Computed values

glassy S70Sb22Ge8 | r2SCAN+rVV10 (remark: a learned potential made the glass) | electronic dielectric constant: 6.76 | static dielectric constant: 15.1
glassy Ta2O5-HfO2 (molar ratio 41.8:58.2) | r2SCAN+rVV10 (remark: a learned potential made the glass) | electronic dielectric constant: 4.25 | static dielectric constant: 18.8
glassy ZrO2-BaO-TiO2 (molar ratio 76:17:7) | r2SCAN+rVV10 (remark: a learned potential made the glass) | electronic dielectric constant: 4.40 | static dielectric constant: 22.6
glassy SiO2-Al2O3-B2O3 (molar ratio 68.4:23:8.6) | r2SCAN+rVV10 (remark: a learned potential made the glass) | electronic dielectric constant: 2.28 | static dielectric constant: 4.73
amorphous Al67B33 oxynitride with 24% N | r2SCAN+rVV10 (remark: a learned potential made the glass) | electronic dielectric constant: 2.96 | static dielectric constant: 7.64
amorphous La61Zr39 oxide | r2SCAN+rVV10 (remark: a learned potential made the glass) | electronic dielectric constant: 4.45 | static dielectric constant: 27.6
glassy SiO2-Al2O3 (molar ratio 93.6:6.4) | r2SCAN+rVV10 (remark: a learned potential made the glass; the cells have voids) | electronic dielectric constant: 2.19 | static dielectric constant: 4.00
glassy Te39Se35Ge26 | r2SCAN+rVV10 (remark: a learned potential made the glass) | electronic dielectric constant: 10.2 | static dielectric constant: 16.3